Computed values

Q: What does MN12-SX give for TaPtCoZn [F4̄3m] (remark: not the ground state)?
A: The average DOS within approximately ±0.2 eV of the Fermi level is 0.056 states/eV per atom, the spin polarization P close to the Fermi level is 97.56 % and the maximum spin magnetic moment on a single atom is 1.900 μB.

Task: estimate the r2SCAN meta-GGA result for Na4SnP2 [R-3m].
Answer: average DOS within approximately ±0.2 eV of the Fermi level 0.391 states/eV per atom

Task: estimate the OFR2 result for Lu₂Mo₂C₃ [C2/m] (-0.75% equibiaxial strain in (001)).
Answer: average DOS within approximately ±0.2 eV of the Fermi level 0.310 states/eV per atom

Task: estimate the DFT (PBEsol) result for ZrTi₃Si₃Ge [Pm] (+5.4% [100]/[010] shear strain).
Answer: average DOS within approximately ±0.2 eV of the Fermi level 0.388 states/eV per atom, E(ε) − E(0) 11.79 meV/atom and shear stress τ 4.445 GPa

Task: estimate the optB86b-vdW result for NaInMoF₆ [P312].
Answer: average DOS within approximately ±0.2 eV of the Fermi level 0.843 states/eV per atom, spin polarization P close to the Fermi level 100 % and maximum spin magnetic moment on a single atom 1.696 μB

Q: What does LDA (VWN) give for UFe₂Si₂ [I4/mmm] (+0.75% equibiaxial strain in (001))?
A: The average DOS within approximately ±0.2 eV of the Fermi level is 0.900 states/eV per atom and the maximum spin magnetic moment on a single atom is 0.000 μB.

Task: estimate the rSCAN result for HfW₃N₂ [P4mm].
Answer: average DOS within approximately ±0.2 eV of the Fermi level 0.307 states/eV per atom

Task: estimate the SCAN result for LaPtGaN [P4/nmm] (+2.4% [100] uniaxial strain).
Answer: average DOS within approximately ±0.2 eV of the Fermi level 0.303 states/eV per atom

Task: estimate the DFT-LDA result for Pt₂Ni₃Pb₄ [P3m1] (at 9 GPa).
Answer: average DOS within approximately ±0.2 eV of the Fermi level 0.490 states/eV per atom

Q: What does DFT (PBEsol) give for W₂Co₃Ni₃ [R32]?
A: The average DOS within approximately ±0.2 eV of the Fermi level is 0.743 states/eV per atom.

Task: estimate the r2SCAN meta-GGA result for CaFeSb2 [P4/nmm] (at 3 GPa).
Answer: average DOS within approximately ±0.2 eV of the Fermi level 0.420 states/eV per atom and maximum spin magnetic moment on a single atom 2.825 μB

Task: estimate the MS-PBEl result for LaY₄ [I4/m].
Answer: average DOS within approximately ±0.2 eV of the Fermi level 1.677 states/eV per atom and ΔE relative to R3̄m 8.59 meV/atom

Task: estimate the DFT (PBEsol) result for Sc₂CoGaGe [C2/m] (in the Sc₂CoSiGe lattice).
Answer: average DOS within approximately ±0.2 eV of the Fermi level 0.680 states/eV per atom

Task: estimate the HISS result for Mn₂Ir₂Co₂GaSi [P4̄m2] (+1.5% equibiaxial strain in (001)).
Answer: average DOS within approximately ±0.2 eV of the Fermi level 0.339 states/eV per atom, spin polarization P close to the Fermi level -17.98 %, maximum spin magnetic moment on a single atom 4.064 μB, E(ε) − E(0) 4.317 meV/atom and mean in-plane stress (negative in compression) 3.288 GPa

Q: What does SG4 give for Ca₈Co [Fm3̄m] (remark: doubtful)?
A: The average DOS within approximately ±0.2 eV of the Fermi level is 0.797 states/eV per atom.

Q: What does SCAN give for TiSi [P4/mmm] (in the TiAl lattice) (remark: doubtful)?
A: The average DOS within approximately ±0.2 eV of the Fermi level is 0.588 states/eV per atom.

Task: estimate the r2SCAN meta-GGA result for CrMg6 [Fm-3m] (remark: not the ground state).
Answer: average DOS within approximately ±0.2 eV of the Fermi level 0.388 states/eV per atom, isotropic shear modulus μ (Hill approximation) 15.30 GPa, E_VRH 40.46 GPa, elastic constant C11 43.29 GPa, elastic constant C12 35.34 GPa and elastic constant C44 34.23 GPa

Task: estimate the DFT (PBEsol) result for V₄Au [Fmmm] (in the Ta₄Au lattice) (remark: doubtful: a control may not isolate what it is meant to, or may not be quite as described).
Answer: average DOS within approximately ±0.2 eV of the Fermi level 1.364 states/eV per atom

Task: estimate the AM05 result for Ti₃Fe₄Ga [P4/mmm] (+1.5% equibiaxial strain in (001)) (remark: doubtful).
Answer: average DOS within approximately ±0.2 eV of the Fermi level 0.740 states/eV per atom

Task: estimate the DFT (PBEsol) result for La₂Pd₂Tl [P4/mbm] (at 4.5 GPa) (remark: doubtful).
Answer: average DOS within approximately ±0.2 eV of the Fermi level 0.531 states/eV per atom

Task: estimate the rev-vdW-DF2+U+SOC result for NpCo₂Ge₂ [I4/mmm].
Answer: average DOS within approximately ±0.2 eV of the Fermi level 2.518 states/eV per atom and maximum spin magnetic moment on a single atom 0.022 μB

Task: estimate the DFT (PBEsol) result for ZrCo₅ [F4̄3m].
Answer: average DOS within approximately ±0.2 eV of the Fermi level 1.274 states/eV per atom, spin polarization P close to the Fermi level -71.15 %, isotropic shear modulus μ (Hill approximation) 82.56 GPa, E_VRH 218.8 GPa, elastic constant C11 304.4 GPa and elastic constant C12 160.5 GPa

Task: estimate the WC result for FeCoPtNi [P2/m].
Answer: average DOS within approximately ±0.2 eV of the Fermi level 0.871 states/eV per atom, average Fermi velocity 3.309 10⁵ m/s, spin polarization P close to the Fermi level -53.28 % and maximum spin magnetic moment on a single atom 2.880 μB

Task: estimate the DFT (PBEsol) result for Nb₃Co₂Cu [P4/mmm].
Answer: average DOS within approximately ±0.2 eV of the Fermi level 0.985 states/eV per atom, isotropic shear modulus μ (Hill approximation) 54.75 GPa, E_VRH 150.8 GPa, elastic constant C11 303.9 GPa, elastic constant C12 141.0 GPa and elastic constant C13 167.9 GPa